Q: What does B2GP-PLYP-D3(BJ)//ωB97X-D3(BJ) give for the gas-phase DEA reaction e⁻ + InF → In + F⁻ (remark: not checked against measurements)?
A: The thermochemical threshold at 0 K is 2.00 eV.

Task: estimate the PBE0-D3(BJ)//ωB97X-D3(BJ) result for the reaction Co(CO)2(NO)(N2)(g) + e⁻ → Co(CO)2(N2)(g) + NO⁺(g) + 2e⁻ (remark: not checked against measurements).
Answer: thermochemical threshold at 0 K 11.37 eV

Task: estimate the PBEsol on HSE06 geometries result for Ge on Al's site in wurtzite AlN in P63mc (charge 0, spin 1/2, about Cs symmetry, nucleus: Ge with 4 N at 1.97 to 2.00 Å, part of the defect and with the most spin) (remark: this charge is never the stable one).
Answer: e²qQ/h of ⁷³Ge 7.97 MHz and atomic spin population (Voronoi partitioning) 0.232 electrons

Task: estimate the r2SCAN+rVV10 result for the reaction N-H* + Si3H8 → N-SiH(SiH3)2* + H2 on a-Si2N2O with NH2, OH and NH surface densities of 1.7, 3.4 and 3.4 nm⁻² (1.18 nm² periodic slab model) (remark: one patch of a glass that a learned potential made; the slab has a lower form).
Answer: TS imaginary frequency (lower bound) 63 1/cm

Task: estimate the r2SCAN+rVV10 result for ruthenium (0001) surface, bare before adsorption, with 11.9 × 10¹⁴ Br atoms/cm² adsorbed (in-plane supercell area: 0.76 nm2) (remark: a rebuilt layer, which a real surface needn't reach).
Answer: number of broken back bonds per cell 9

Task: estimate the r2SCAN result for the 18 Zn atoms in amorphous In-Ga-Zn oxide (In:Ga:Zn = 1:2:1) (defect-free, quenched sample 1) (remark: not checked against measurements; a learned potential made the glass).
Answer: initial-state contribution to the zinc 1s binding-energy shift, averaged over the 12 atoms bonded to 4 O and referenced to the average of all zinc atoms 0.03 eV and initial-state contribution to the zinc 1s binding-energy shift, averaged over the 6 atoms bonded to 5 O and referenced to the average of all zinc atoms -0.07 eV

Task: estimate the LAK on r2SCAN geometries result for an O atom (bonded to 1 In, 1 Ga and 2 Zn; 3.62 Å from the defect) at an O vacancy (charge +2; the missing O was bonded to 2 Ga and 1 Zn; nearest metals Ga at 1.6 Å, Zn at 1.9 Å, Zn at 2.5 Å, Ga at 2.8 Å and Zn at 3.1 Å) in amorphous InGaZnO4 (remark: such values missed their lab check; a learned potential made the glass; includes a lasting rearrangement of the glass).
Answer: ¹⁷O quadrupolar coupling constant C_Q -1.88 MHz

Task: estimate the r2SCAN result for an O atom (neighbours Ga at 1.80 Å (which has 3 O), Ga at 1.85 Å (3 O), Zn at 2.03 Å (4 O); 2.58 Å from the defect) at an O vacancy holding one H (charge -1; as H on metal; the missing O was bonded to 1 Ga and 3 Zn; nearest metals Ga at 1.8 Å, Zn at 1.9 Å, Zn at 2.2 Å, Zn at 2.6 Å and Zn at 3.3 Å) in amorphous InGaZnO_x (In/Ga/Zn molar ratio 1/3/6) (remark: not checked against measurements; a learned potential made the glass; metals trap two of the electrons, and in HSE06 such forms are almost never as stable as charge +1; without the cell's charged background, about 0.2 eV higher per unit of positive charge; with the core hole its sign may differ).
Answer: initial-state oxygen 1s core-electron binding energy minus its mean value in the film without defects 0.15 eV and initial-state O 1s core-level binding energy shift relative to the same atom in the defect-free structure 0.34 eV

Task: estimate the PBEsol + Boltzmann transport with a constant relaxation time result for cubic Mg4Rh7As6 in Im-3m (at the r2SCAN equilibrium geometry) (remark: the same calculation in r2SCAN missed its lab check on Hall coefficients for a constant mean free path).
Answer: ordinary low-field Hall coefficient RH at 295 K (negative for electrons) 1.93 ×10⁻¹⁰ m³/C

Task: estimate the r2SCAN ΔSCF on r2SCAN+rVV10 geometries result for a surface Si atom (bonded to H and 2 Si, and to Br of the adsorbate; level with the adsorbate-free surface's top heavy atom; one of 2 alike) beside reacted Br2 (split into 2 × Br (on Si)) on Si(100)-(2×1), with one H on each dimer atom (coverage 0.85 per nm²) (remark: its lab check passed, but had no case like this; other products may be lower).
Answer: Si 2p3/2 XPS peak position on a binding-energy scale zeroed at the adsorbate-free surface's vacuum level and calibrated with one measured line 104.82 eV, Si 2p3/2 core-level shift with respect to the substrate line 0.97 eV, initial-state contribution to the Si 2p3/2 core-level shift relative to the substrate peak 0.54 eV and final-state component of the Si 2p3/2 CLS (referenced to the substrate line) 0.43 eV

Task: estimate the PBEsol result for CaHfO3 (perovskite) (coherently strained (111) film, biaxial ε∥ = 0%, P21/c symmetry, referred to pseudocubic axes with c ≥ b ≥ a) (remark: the same calculation in PBEsol on the r2SCAN+rVV10 structure missed its lab check).
Answer: clamped-ion permittivity ε∞,a 4.38, ion-clamped dielectric constant along b 4.46 and cc component of the high-frequency dielectric tensor ε∞ 4.46

Task: estimate the r2SCAN+rVV10 result for bis(ethylcyclopentadienyl)ruthenium adsorbed on a full inhibitor layer of butanethiol (bound by BuSH → C4H9S* + ½ H2; 5.6 per nm²), less one molecule per cell, on clean TiN (100) facet (1.78 nm² periodic slab model) (remark: not checked against measurements; the reference layer relaxed to a lower form).
Answer: energy change on adsorption of the intact molecule (negative if bound) -0.62 eV

Q: What does optB88-vdW//rev-vdW-DF2 give for the (2 1 3) face of tetragonal tungsten disilicide (WSi2) in I4/mmm (axes: 3.2 × 3.2 × 7.9 Å) (remark: not checked against measurements)?
A: The surface formation energy is 2.48 J/m2.

Task: estimate the r2SCAN result for an extra K atom in amorphous In2O3 (charge +1, mean over cells' lowest sites) (remark: this method missed its lab check; a learned potential made the glass).
Answer: distance from K to its nearest neighbor 2.45 Å

Q: What does r2SCAN+rVV10 give for a C atom (in a molecule with no bond to the surface; bonded to 2 H, N and C; one of 3 alike) of intact adsorbed NEt3 on α-cristobalite SiO2 (101) with silanol number αOH = 4.9 nm⁻² (single silanols) (0.61 nm⁻² coverage)?
A: The shortest C-H bond distance is 1.09 Å, the longest C–H bond is 1.10 Å, the d_C-N is 1.48 Å, the bond length d(C-C) is 1.52 Å and the height above the topmost non-hydrogen atom of the adsorbate-free surface is 2.5 Å.

Q: What does r2SCAN give for the jump of one matrix nickel atom into an adjacent vacant nickel site in cubic nickel monoaluminide (NiAl) in Pm-3m (jump vector (1, 0, 0) in fractional coordinates, jump length 2.86 Å) (remark: not checked against measurements)?
A: The energy barrier Eb is 2.82 eV.

Task: estimate the scalar-relativistic r2SCAN result for an isolated pair of neutral Na and Xe atoms (lowest electronic state found, relative to the separate atoms) (remark: not checked against measurements).
Answer: E_int at R = 0.6 Å 675.9 eV, E_int at R = 0.7 Å 422.8 eV, E_int at R = 0.8 Å 263.7 eV, E_int at R = 0.9 Å 166.0 eV, E_int at R = 1 Å 107.8 eV and E_int at R = 1.1 Å 72.84 eV

Task: estimate the dielectric-dependent range-separated hybrid r2SCAN result for an adatom of Sn on free-standing puckered monolayer SnS (remark: such values missed their lab check).
Answer: (−/0) charge transition level above the VBM 2.25 eV, (−/0) charge transition level below the CBM 0.83 eV and defect level ε(0/-1) with respect to the vacuum level -3.42 eV

Task: estimate the rev-vdW-DF2 result for Co(CH3)Cl adsorbed on Al/Co-terminated CoAl(110).
Answer: Bader charge on the adsorbate (net) -1.16 e, change in work function due to adsorption of one adsorbate per 0.91 nm² -0.15 eV and highest-frequency harmonic mode of the adsorbate 2997 1/cm

Task: estimate the r2SCAN+rVV10 on r2SCAN geometries result for an added Cu atom in a-SiBCN (8% H) (+1 charge state, average over supercells) (remark: not checked against measurements; the glass is a bond-switching model; the guest binds to a flaw of the glass in some cells; may be too low, as a lower state was found).
Answer: Em (10 Å, from lowest-energy site) 1.92 eV

Task: estimate the r2SCAN on r2SCAN+rVV10 geometries result for the reaction Si-Si + HF → Si-F + H-Si of one molecule with one Si-Si bond in Si52N56H16 model of Si-rich a-SiN:H with 13% hydrogen content (3-bond average, typical sites) (remark: barely checked against measurements; the glass is a bond-switching model; probably about 0.2 eV too low, to judge by coupled cluster on molecules; many such bonds gave no path).
Answer: ETS (vs. free gas + empty glass) 1.65 eV and E_act with respect to the molecule's most favorable state next to the bond 1.78 eV

Q: What does r2SCAN + Boltzmann transport with a constant mean free path give for Sc2Ru12P7 in P-6 (r2SCAN structure) (remark: this method missed its lab check; so anisotropic that a polycrystal's value can lie far from the mean)?
A: The apparent Hall density at T = 295 K based on the magnitude of the average RH is 1.18 ×10²² cm⁻³ and the Hall mobility μH at 295 K per nanometer of mean free path is 1.96 cm2/V·s.

Q: What does r2SCAN+rVV10 give for polar orthorhombic (Pca21) ZrO2 with S on 6.25% of the anion sites (Zr32O60S4 cell at its equilibrium lattice parameters)?
A: The mean strain-clamped static permittivity, electronic plus ionic is 28.6, the static relative permittivity εr along the long axis a at constant strain is 23.8, the static dielectric constant along b at fixed strain is 28.1 and the static dielectric constant parallel to the polarization axis c at constant strain is 33.8.

Task: estimate the ωB97M(2)//PBE0-D3(BJ) result for the gas-phase reaction CoCl2(py) → CoCl2 + pyridine (py: pyridine) (remark: this method missed its lab check).
Answer: BDE at 298 K 125.0 kJ mol⁻¹